First-principles data

Measurements on In0.8Ga0.2P (alloy, F-43m) find a band gap of 1.54 eV (single crystal, 300 K, direct, absorption). When ordered In0.8Ga0.2P in I-4, #82 is calculated with HSE, the theoretical bandgap energy is 1.57 eV.
When AsCl5Mg2Mn2 in P-3m1, #164 is calculated with r2SCAN+U+rVV10, the V/N is 22.0 Å³/atom.